First-principles data

Σ29 (423)[11-2] symmetric tilt grain boundary in bcc Nb by r²SCAN (remark: not checked against measurements) => work of separation 3.92 J/m^2
a-InGaZnO4 at a low density of 5.53 g/cm³, In atom (with a share of the trapped electrons; neighbours O at 2.12, 2.20 and 2.20 Å; nearest metal In at 2.88 Å; 5.23 Å from the defect) at interstitial H (charge -1; as a hydroxyl; nearest metals In at 2.5 Å, Ga at 2.5 Å, Ga at 2.6 Å, Zn at 2.6 Å and In at 3.1 Å) by r²SCAN (remark: not checked against measurements; a learned potential made the glass; metals trap two of the electrons, and in HSE06 such forms are almost never as stable as charge +1; includes a lasting rearrangement of the glass; without the cell's charged background, about 0.2 eV higher per unit of positive charge; with the core hole its sign may differ) => initial-state In 1s core-level binding energy shift relative to the In average in the defect-free film 0.27 eV, In 1s binding energy shift in the initial-state approximation, relative to the same atom without the defect -0.14 eV
Cl at the Σ3 symmetric tilt boundary with (111) boundary plane and [1-10] tilt axis in fcc Cu, areal solute density 1/0.66 nm⁻² by RPBE (remark: only its sign in r2SCAN was checked against measurements) => effect of solute on work of separation, per solute atom, Rice-Wang (positive = cohesion-enhancing, negative = embrittling), ground-state solute site on either fracture surface -3.44 eV
reaction RuCl2(CO)* → RuCl2* + CO* on Ru/Si-terminated CsCl-type RuSi(110) by harmonic transition-state theory on rev-vdW-DF2 (remark: this method missed its lab check on barriers) => log10 of the forward rate coefficient in s⁻¹ at 200 °C 2.3, log10 of the forward rate coefficient in s⁻¹ at 300 °C 4.1, log10 of the forward rate coefficient in s⁻¹ at 400 °C 5.4, log10 of the site-normalized backward rate constant in s⁻¹ at unit coverages, 300 °C 2.4
gas-phase dissociative ionization e⁻ + ZnCl2(NMe3) → ZnCl2⁺ + NMe3 + 2 e⁻ by ωB97M-V//ωB97X-D3(BJ) (remark: not checked against measurements) => 0 K thermochemical limit for the reaction 12.80 eV
6.25 cat.% La + 6.25 cat.% Sc co-doped tetragonal HfO2 (P42/nmc) with compensating O vacancies on 3.12% of O sites, zero pressure, one Hf28La2Sc2O62 SQS by r2SCAN+rVV10 (remark: not checked against measurements; the tetragonal cell is distorted, and is tetragonal only on average) => K_VRH 215 GPa, arithmetic mean of the Voigt and Reuss shear moduli 75 GPa
gas-phase dissociation IrCp(SMe2)⁺ → Ir(SMe2)⁺ + Cp by ωB97M-V//ωB97X-D3(BJ) (remark: not checked against measurements) => fragmentation energy at 0 K 4.35 eV
the reaction Mo(NH3)(PF3)* → Mo(PF3)* + NH3* on Mo/N-terminated β-Mo2N(001) by optB88-vdW//rev-vdW-DF2 (remark: the same calculation in rev-vdW-DF2 missed its lab check) => E_a from the adsorbed reactant 0.42 eV
bare Ru(0001) substrate, ordered monolayer of the phosphonic acid C2H7O3P (R-PO(OH)2 → RPO3H* + ½ H2, R = ethyl), grafting density 3.97 molecules/nm², 1 per simulation cell by optB88-vdW on rev-vdW-DF2 geometries (remark: not checked against measurements) => grafting energy per molecule from the vapour onto the ungrafted surface (favourable when negative) -2.29 eV
α-cristobalite SiO2(101) slab with single (Q3) silanols at a coverage of 4.9 nm⁻², Cl atom (bonded to Al; one of 5 alike) of intact adsorbed Al2Cl6, θ = 0.61 nm⁻² by PBEsol ΔSCF on r2SCAN+rVV10 geometries (remark: its lab check passed, but had no case like this; partly dissociated, with a bond stretched by over 18%; at best metastable, as a reacted form is lower) => binding energy E_b of the chlorine 2p3/2 level with respect to the vacuum level of the surface without adsorbates (calibrated to one measured line) 205.20 eV
amorphous InGaZnO_x (In/Ga/Zn molar ratio 5/1/3), O atom (bonded to 1 Ga and 2 Zn at 1.84 to 1.98 Å), defect-free, melt-quenched sample 4 by r²SCAN (remark: such values missed their lab check; a learned potential made the glass) => C_Q (e²qQ/h) of ¹⁷O 4.53 MHz, electric-field-gradient (EFG) asymmetry η 0.85
PtAl2 (Fm-3m), fluorite-type structure, in tension along [111], other stresses relaxed by RPBE (remark: not checked against measurements; in r2SCAN an instability sets in before the peak) => engineering strain corresponding to the ideal tensile strength 32.5 %